Simulation summary

formula	case	theory	remark	total electron-impact ionization cross section at 70 eV [Å²]	total electron-impact ionization cross section at 100 eV [Å²]	total electron-impact ionization cross section at 200 eV [Å²]	total electron-impact ionization cross section at 500 eV [Å²]	total electron-impact ionization cross section at 1000 eV [Å²]
gaseous RhI2	name: rhodium diiodide	binary-encounter-Bethe (BEB) theory on Hartree-Fock orbitals with an ωB97M-V threshold	not checked against measurements; Hartree-Fock's electronic state may differ from DFT's; a ground state's spin is unsure	14.6	13.6	10.2	5.80	3.48
gaseous Cu(O2CH)	name: (formato)copper	binary-encounter-Bethe (BEB) theory on Hartree-Fock orbitals with an ωB97M-V threshold	not checked against measurements; its ionization threshold is unsure; Hartree-Fock's electronic state may differ from DFT's	7.49	7.89	7.27	4.96	3.23
gaseous SiBr(OMe)	name: bromo(methoxo)silicon	binary-encounter-Bethe (BEB) theory on Hartree-Fock orbitals with an ωB97M-V threshold	not checked against measurements	11.2	10.7	8.28	4.78	2.88
gaseous HfCl3(NMe2)	name: trichloro(dimethylamido)hafnium	binary-encounter-Bethe (BEB) theory on Hartree-Fock orbitals with an ωB97M-V threshold	not checked against measurements; Hartree-Fock's electronic state may differ from DFT's	19.8	19.3	15.2	8.91	5.39
gaseous 1,4-C6H4F2	name: 1,4-difluorobenzene	binary-encounter-Bethe (BEB) theory on Hartree-Fock orbitals with an ωB97M-V threshold	not checked against measurements	12.5	12.6	10.6	6.55	4.05
gaseous SiF3(NH3)	name: amminetrifluorosilicon	binary-encounter-Bethe (BEB) theory on Hartree-Fock orbitals with an ωB97M-V threshold	not checked against measurements	7.69	8.06	7.14	4.58	2.89
gaseous Te(iPr)	name: isopropyltellurium	binary-encounter-Bethe (BEB) theory on Hartree-Fock orbitals with an ωB97M-V threshold	not checked against measurements; a structure keeps a stray imaginary mode	13.3	12.5	9.48	5.37	3.21
gaseous GaMe3(C2H4)	name: (ethylene)trimethylgallium	binary-encounter-Bethe (BEB) theory on Hartree-Fock orbitals with an ωB97M-V threshold	not checked against measurements	17.6	17.1	13.5	8.06	4.95
gaseous Ir(hfac)(CO)	name: carbonyl(hexafluoroacetylacetonato)iridium	binary-encounter-Bethe (BEB) theory on Hartree-Fock orbitals with an ωB97M-V threshold	not checked against measurements; Hartree-Fock's electronic state may differ from DFT's	21.8	22.9	20.4	13.2	8.31
gaseous MgCl(NHMe)	name: chloro(methylamido)magnesium	binary-encounter-Bethe (BEB) theory on Hartree-Fock orbitals with an ωB97M-V threshold	not checked against measurements	11.3	10.8	8.33	4.77	2.86
gaseous SnH3(SH)	name: trihydrido(sulfanyl)tin	binary-encounter-Bethe (BEB) theory on Hartree-Fock orbitals with an ωB97M-V threshold	not checked against measurements	9.15	8.43	6.16	3.39	2.00
gaseous SnMe(NH2)3	name: triamido(methyl)tin	binary-encounter-Bethe (BEB) theory on Hartree-Fock orbitals with an ωB97M-V threshold	not checked against measurements	14.2	13.9	11.0	6.42	3.88
gaseous BMe2(NHtBu)	name: (tert-butylamino)dimethylborane	binary-encounter-Bethe (BEB) theory on Hartree-Fock orbitals with an ωB97M-V threshold	not checked against measurements	20.2	19.8	15.7	9.20	5.57
gaseous CuH2	name: copper dihydride	binary-encounter-Bethe (BEB) theory on Hartree-Fock orbitals with an ωB97M-V threshold	not checked against measurements; its ionization threshold is unsure; Hartree-Fock's electronic state may differ from DFT's	4.00	3.92	3.32	2.20	1.43
gaseous Sn(allyl)Cl3	name: (allyl)trichlorotin	binary-encounter-Bethe (BEB) theory on Hartree-Fock orbitals with an ωB97M-V threshold	not checked against measurements	19.0	18.3	14.2	8.19	4.92
gaseous SeBr2	name: selenium dibromide	binary-encounter-Bethe (BEB) theory on Hartree-Fock orbitals with an ωB97M-V threshold	not checked against measurements	11.8	11.0	8.13	4.52	2.68
gaseous HfH(vinyl)3	name: hydridotrivinylhafnium	binary-encounter-Bethe (BEB) theory on Hartree-Fock orbitals with an ωB97M-V threshold	not checked against measurements; Hartree-Fock's electronic state may differ from DFT's	19.3	18.6	14.5	8.43	5.09
gaseous WClBr3	name: tribromochlorotungsten	binary-encounter-Bethe (BEB) theory on Hartree-Fock orbitals with an ωB97M-V threshold	not checked against measurements; Hartree-Fock's electronic state may differ from DFT's	18.5	17.6	13.5	7.69	4.60
gaseous RhBr	name: rhodium monobromide	binary-encounter-Bethe (BEB) theory on Hartree-Fock orbitals with an ωB97M-V threshold	not checked against measurements; its ionization threshold is unsure; Hartree-Fock's electronic state may differ from DFT's	10.3	9.79	7.66	4.49	2.72
gaseous IrMeCl3	name: trichloro(methyl)iridium	binary-encounter-Bethe (BEB) theory on Hartree-Fock orbitals with an ωB97M-V threshold	not checked against measurements; Hartree-Fock's electronic state may differ from DFT's	16.4	16.0	12.8	7.50	4.55
gaseous GeMeF2	name: difluoro(methyl)germanium	binary-encounter-Bethe (BEB) theory on Hartree-Fock orbitals with an ωB97M-V threshold	not checked against measurements	7.07	7.23	6.17	3.85	2.39
gaseous InMe3(NH3)	name: amminetrimethylindium	binary-encounter-Bethe (BEB) theory on Hartree-Fock orbitals with an ωB97M-V threshold	not checked against measurements	17.0	16.5	13.2	7.84	4.79
gaseous PhCOOH	name: benzoic acid	binary-encounter-Bethe (BEB) theory on Hartree-Fock orbitals with an ωB97M-V threshold	not checked against measurements	15.9	15.9	13.0	7.87	4.83
gaseous Hthd	name: 2,2,6,6-tetramethyl-3,5-heptanedione (enol)	binary-encounter-Bethe (BEB) theory on Hartree-Fock orbitals with an ωB97M-V threshold	not checked against measurements	28.3	28.1	22.8	13.6	8.28
gaseous Sn(NHMe)4	name: tetrakis(methylamido)tin	binary-encounter-Bethe (BEB) theory on Hartree-Fock orbitals with an ωB97M-V threshold	not checked against measurements	24.6	24.0	19.0	11.1	6.75
gaseous ZrCpBr3	name: tribromo(cyclopentadienyl)zirconium	binary-encounter-Bethe (BEB) theory on Hartree-Fock orbitals with an ωB97M-V threshold	not checked against measurements; Hartree-Fock's electronic state may differ from DFT's	25.3	24.2	18.7	10.7	6.45
gaseous Zn(OtBu)2	name: bis(tert-butoxo)zinc	binary-encounter-Bethe (BEB) theory on Hartree-Fock orbitals with an ωB97M-V threshold	not checked against measurements	26.0	25.9	21.4	13.1	8.08
gaseous Sn(OH)(acac)	name: (acetylacetonato)(hydroxo)tin	binary-encounter-Bethe (BEB) theory on Hartree-Fock orbitals with an ωB97M-V threshold	not checked against measurements	18.4	18.2	14.9	8.93	5.47
gaseous PMe	name: methylphosphorus	binary-encounter-Bethe (BEB) theory on Hartree-Fock orbitals with an ωB97M-V threshold	not checked against measurements	6.93	6.48	4.85	2.72	1.62
gaseous OsBr	name: osmium monobromide	binary-encounter-Bethe (BEB) theory on Hartree-Fock orbitals with an ωB97M-V threshold	not checked against measurements; its ionization threshold is unsure; Hartree-Fock's electronic state may differ from DFT's	10.0	9.50	7.32	4.22	2.54
gaseous Ru(CO)3(PF3)	name: tricarbonyl(trifluorophosphine)ruthenium	binary-encounter-Bethe (BEB) theory on Hartree-Fock orbitals with an ωB97M-V threshold	not checked against measurements; Hartree-Fock's electronic state may differ from DFT's	16.6	17.3	15.2	9.72	6.10
gaseous RuBr2	name: ruthenium dibromide	binary-encounter-Bethe (BEB) theory on Hartree-Fock orbitals with an ωB97M-V threshold	not checked against measurements; Hartree-Fock's electronic state may differ from DFT's	12.4	11.8	9.09	5.25	3.17